DFT results

| Formula | System | Theory | Remark | Result |
|---|---|---|---|---|
| amorphous SiO2 with 4.1 OH per nm² | reaction C2H3O2* + H2O → AcOH + OH* at a full inhibitor layer of acetic acid (bound by AcOH + OH* → C2H3O2* + H2O; 3.4 per nm²), 1.45 nm² cell | HSE06-D3(BJ)//r²SCAN+rVV10 | r2SCAN+rVV10 missed its lab check on layers' densities and losses; one patch of a glass that a learned potential made; the saddle covers only part of the step; the slab has a lower form | activation energy from the adsorbed state 0.57 eV; transition-state energy relative to the separated reactants 0.04 eV |
| Si(100)-(2×1) slab fully H-capped at the dimers, one H per dimer atom | etch step (*Si)SiF3 → *SiF + SiF2(g) (SiF2 leaving; once the site has reacted with 2 HF), cell area 1.18 nm² | r²SCAN+rVV10 | this method missed its lab check on barriers | ΔE‡ 2.21 eV; barrier for the reverse step, starting from the adsorbed products 0.31 eV; maximum energy climb along the path through desorption, from any state to a later one 2.27 eV |
| Ru(0001), with a quarter layer of O in hcp hollows (2×2) | reaction aniline → NHPh* + H* (by N-H scission, with the H going to the surface's O), 1.01 nm² cell | rev-vdW-DF2//r²SCAN+rVV10 | r2SCAN+rVV10 missed its lab check on barriers; the saddle may be that of another motion | activation energy from the adsorbed state 0.91 eV; transition-state energy relative to the separated reactants -0.64 eV |
| Au(111) with 5.2 Cl per nm² on its terrace | etch step *AuCl2 + *Cl → AuCl3(g) (the Au is an adatom, and takes Cl from the terrace), 1.16 nm² cell | r²SCAN+rVV10 | not checked against measurements; the saddle may be that of another motion | ΔE‡ 0.91 eV; barrier for the reverse step, starting from the adsorbed products 0.18 eV; maximum energy climb along the path through desorption, from any state to a later one 3.59 eV |
| Si₀.₅Ge₀.₅(100)-(2×1) slab with every dimer atom bonded to a single F | etch step (*Ge)SiF3 + *Ge-F → *Ge + *Ge + SiF4(g) (SiF4 leaving, with a neighbour's F; once the site has reacted with 2 F2), Si site, starting bonds (Å): F 1.56, F 1.59, F 1.59, Ge 2.36, cell 1.22 nm² | rev-vdW-DF2//r²SCAN+rVV10 | r2SCAN+rVV10 missed its lab check on barriers; one random arrangement of the alloy | ΔE‡ 0.51 eV; barrier for the reverse step, starting from the adsorbed products 1.51 eV |
| amorphous Si3N4 with 4.3 NH2 and 4.3 NH per nm² | reaction BuNH2 → C4H10N* + H* (by N-H scission, opening one of the surface's Si-N bonds; BuNH2 = butylamine), 1.16 nm² cell | HSE06-D3(BJ)//r²SCAN+rVV10 | r2SCAN+rVV10 missed its lab check on barriers; its edge-sharing tetrahedra may be unusually reactive; one patch of a glass that a learned potential made; the slab has a lower form | activation energy from the adsorbed state 1.60 eV; transition-state energy relative to the separated reactants 0.68 eV |
| hydroxylated α-Al₂O₃ substrate, (0001) face, bridging OH site density 15.3 nm⁻² | reaction O-H* + Zr(NEtMe)4 → O-Zr(NEtMe)3* + HNEtMe (first ligand exchange), surface supercell of 1.37 nm² | r²SCAN+rVV10 | this method missed its lab check on barriers | activation barrier relative to the adsorbed state 0.46 eV; transition-state energy relative to the separated reactants -0.91 eV; ΔE‡_rev (adsorbed products) 0.01 eV |
| hydroxylated m-ZrO₂(001) (7.5 bridging OH nm⁻²) | reaction O-H* + AlMe2(OiPr) → O-AlMe(OiPr)* + CH4 (first ligand exchange), surface supercell of 1.07 nm² | ωB97M-V//r²SCAN+rVV10 | r2SCAN+rVV10 missed its lab check on barriers | activation barrier relative to the adsorbed state 0.91 eV; transition-state energy relative to the separated reactants -1.89 eV; ΔE‡_rev (adsorbed products) 1.00 eV |
| otherwise Cl-covered Ge(001)-2×1 | reaction Ge2H6(g) → GeH3* + GeH3* (dissociative adsorption) at the two atoms of one dimer (bare Ge and bare Ge), 2.56 nm² cell | rev-vdW-DF2//r²SCAN+rVV10 | r2SCAN+rVV10 missed its lab check on barriers; a lower path may exist | activation barrier relative to the adsorbed state 1.03 eV; transition-state energy relative to the separated reactants 0.25 eV; reverse barrier 2.07 eV |
| amorphous HfO2 with 6.7 OH per nm² | etch step *Hf + *OH + HF(g) → *Hf-F + H2O(g) (HF turning OH into H2O), 1.19 nm² cell | RPBE//r²SCAN+rVV10 | not checked against measurements; one patch of a glass that a learned potential made; other bonds change too | activation energy from an intermediate 0.18 eV; transition-state energy relative to the separated reactants -0.26 eV; barrier for the reverse step, starting from the adsorbed products 0.71 eV |
| amorphous WO₃ with an OH density of 4.1 nm⁻², as a model of native W oxide | reaction O-H* + MoOCl4 → O-MoOCl3* + HCl, supercell area of 1.46 nm² | r²SCAN+rVV10 | this method missed its lab check on barriers; a lower path may exist; one patch of a glass that a learned potential made; the saddle may be that of another motion | activation energy from the adsorbed state 0.88 eV; transition-state energy relative to the separated reactants -0.10 eV |
| hydroxylated (111) surface of MgO with 13.1 bridging OH nm⁻² | reaction O-H* + SiMe3(NMe2) → O-SiMe3* + HNMe2 (first ligand exchange), surface supercell of 0.91 nm² | RPBE//r²SCAN+rVV10 | r2SCAN+rVV10 missed its lab check on barriers; a lower path may exist; other bonds change too; the saddle covers only part of the step | activation barrier relative to the adsorbed state 2.25 eV; transition-state energy relative to the separated reactants 2.67 eV; ΔE‡_rev (adsorbed products) 2.52 eV; overall barrier height, largest energy difference between any state and a later, higher one, counting desorption 2.67 eV |